[r2SCAN+rVV10] In4SbAs3 in P-43m, La in dilute solid solution (remark: it replaces In; with a chemical potential of -0.4 eV for the replaced atom): heat of solution from its element = -1.58 eV
[DFT (r2SCAN)] ZrCuGe2 in P4/nmm, dilute As solute (remark: it replaces Ge; with a chemical potential of -0.12 eV for the replaced atom): heat of solution from its element = -0.83 eV
[DFT (r2SCAN)] L12 scandium trialuminide, S in dilute solid solution (remark: it replaces Al; with a chemical potential of -0.33 eV for the replaced atom): heat of solution from its element = 0.32 eV
[DFT (r2SCAN)] η-AuSn4 in Ccce, Rh in dilute solid solution (remark: it replaces Au; with a chemical potential of -0.29 eV for the replaced atom): heat of solution from its element = -1.56 eV
[DFT (r2SCAN)] ZrSnTe in P4/nmm, W in dilute solid solution (remark: it replaces Sn; with a chemical potential of -0.2 eV for the replaced atom): heat of solution from its element = 2.44 eV
[DFT (r2SCAN)] iron tetraboride in Pnnm, dilute Nb_Fe (remark: with a chemical potential of -0.53 eV for the replaced atom): heat of solution from its element = 0.39 eV
[DFT (r2SCAN)] orthorhombic ruthenium diboride, Cr in dilute solid solution (remark: it replaces Ru; with a chemical potential of -0.94 eV for the replaced atom): heat of solution from its element = -1.14 eV
[DFT (r2SCAN)] YZnSn2 in P4/nmm, dilute Si solute (remark: it replaces Sn; with a chemical potential of 0.0 eV for the replaced atom): heat of solution from its element = 0.16 eV
[DFT (r2SCAN)] TmCuGe in P63/mmc, P in dilute solid solution (remark: it replaces Ge; with a chemical potential of -1.49 eV for the replaced atom): heat of solution from its element = -2.38 eV
[DFT (r2SCAN)] alpha-copper indium diselenide, W in dilute solid solution (remark: it replaces In; with a chemical potential of -1.78 eV for the replaced atom): heat of solution from its element = 1.51 eV
[DFT (r2SCAN)] titanium monosilicide in Cmcm, Mg in dilute solid solution (remark: it replaces Ti; with a chemical potential of -1.52 eV for the replaced atom): heat of solution from its element = 0.74 eV
[DFT (r2SCAN)] Co2Ta9S6 in P-62m, dilute Si solute (remark: it replaces Co; with a chemical potential of -0.43 eV for the replaced atom): heat of solution from its element = -1.27 eV
[DFT (r2SCAN)] tungsten in Pm-3n, La in dilute solid solution (remark: it replaces W): heat of solution from its element = 4.97 eV, change of volume = 9.9 Å³ per solute atom, strongest binding with a neighbouring vacancy = 3.71 eV
[DFT (r2SCAN)] fluorite-type nickel disilicide, Ru in dilute solid solution (remark: it replaces Ni; with a chemical potential of -1.05 eV for the replaced atom): heat of solution from its element = -1.74 eV
[DFT (r2SCAN)] Ta4N5 in I4/m, Al in dilute solid solution (remark: it replaces Ta; with a chemical potential of -1.7 eV for the replaced atom): heat of solution from its element = -1.28 eV
[DFT (r2SCAN)] ScAg2Al in Fm-3m, Sn in dilute solid solution (remark: it replaces Al; with a chemical potential of -0.43 eV for the replaced atom): heat of solution from its element = -0.44 eV
[DFT (r2SCAN)] dinickel germanide in Pnma, Sb in dilute solid solution (remark: it replaces Ge; with a chemical potential of -0.4 eV for the replaced atom): heat of solution from its element = 0.57 eV
[DFT (r2SCAN)] ScV2Al20 in Fd-3m, dilute Sn solute (remark: it replaces Al; with a chemical potential of 0.0 eV for the replaced atom): heat of solution from its element = 0.44 eV
[DFT (r2SCAN)] D023-ZrGa3, Mo in dilute solid solution (remark: it replaces Zr; with a chemical potential of -2.09 eV for the replaced atom): heat of solution from its element = 0.33 eV
[DFT (r2SCAN)] tungsten digermanide in Pnma, Ga in dilute solid solution (remark: it replaces Ge; with a chemical potential of 0.0 eV for the replaced atom): heat of solution from its element = -0.06 eV
[DFT (r2SCAN)] manganese in P4132, Cu in dilute solid solution (remark: it replaces Mn): heat of solution from its element = 0.17 eV, change of volume = -2.1 Å³ per solute atom
[DFT (r2SCAN)] MnP-type nickel germanide, Rh in dilute solid solution (remark: it replaces Ni; with a chemical potential of -0.53 eV for the replaced atom): heat of solution from its element = -1.14 eV
[DFT (r2SCAN)] BaAu2 in P6/mmm, Sn in dilute solid solution (remark: it replaces Au; with a chemical potential of -0.87 eV for the replaced atom): heat of solution from its element = -0.25 eV
[DFT (r2SCAN)] MAX-phase Ti2AlN, Bi in dilute solid solution (remark: it replaces Al; with a chemical potential of -0.78 eV for the replaced atom): heat of solution from its element = 0.21 eV